DFT results

Crystal & Space group & Functional & Result & experiment \\
\hline
tetragonal CsCu$_{4}$TeSe$_{2}$ & P4/mmm & r²SCAN & density 6.35 g/cm³; cohesive energy 3.39 eV/atom; states at Fermi level 0.208 per eV per atom & - \\
La3ThN4 & P4/mmm & PBE & density 7.99 g/cm³; cohesive energy 6.39 eV/atom; states at Fermi level 0.23 per eV per atom & - \\
PdPtSi3 & P63mc & r²SCAN & density 8.06 g/cm³; energy above competing phases 90 meV/atom; cohesive energy 5.16 eV/atom; states at Fermi level 0.24 per eV per atom & - \\
orthorhombic TlCdCl$_{3}$ (thallium cadmium chloride) & Pnma & r2SCAN+rVV10 & density 5.46 g/cm³; energy above competing phases -30 meV/atom; cohesive energy 2.90 eV/atom & TlCdCl3 (phase not stated): density = 5.31 g/cm³ \\
L12 NiPt$_{3}$ & Pm-3m & PBE & density 18.36 g/cm³; energy above competing phases -18 meV/atom; cohesive energy 5.41 eV/atom; states at Fermi level 1.61 per eV per atom & - \\
Cr2N & P-31m & r²SCAN & density 6.26 g/cm³; energy above competing phases 187 meV/atom; cohesive energy 4.31 eV/atom; states at Fermi level 0.48 per eV per atom & density = 6.51 g/cm³ (hexagonal, theoretical), cohesive energy = 4.78 eV per atom (hexagonal, atomization enthalpy at 298 K, thermochemical cycle) \\
Cu2ErSi2 & I4/mmm & PBE & density 7.46 g/cm³; energy above competing phases -98 meV/atom; states at Fermi level 0.24 per eV per atom & - \\
trigonal LiSmCu$_{2}$P$_{2}$ & P-3m1 & r²SCAN & density 6.23 g/cm³; energy above competing phases -48 meV/atom; states at Fermi level 0.06 per eV per atom & - \\
orthorhombic BaAuP & Cmcm & r2SCAN+rVV10 & density 7.42 g/cm³; energy above competing phases 49 meV/atom; cohesive energy 4.19 eV/atom & - \\
rhombohedral Rb$_{2}$Pt$_{3}$Tl$_{5}$ & R-3m & r²SCAN & density 10.10 g/cm³; energy above competing phases -17 meV/atom; cohesive energy 3.13 eV/atom; states at Fermi level 0.30 per eV per atom & - \\
hexagonal AcCu$_{3}$Zn$_{2}$ & P6/mmm & r²SCAN & density 8.75 g/cm³; energy above competing phases 54 meV/atom; cohesive energy 3.19 eV/atom; states at Fermi level 0.49 per eV per atom & - \\
rhombohedral Ca$_{2}$P$_{2}$Se$_{6}$ & R-3 & r2SCAN+rVV10 & density 3.82 g/cm³; energy above competing phases 48 meV/atom; cohesive energy 3.79 eV/atom & - \\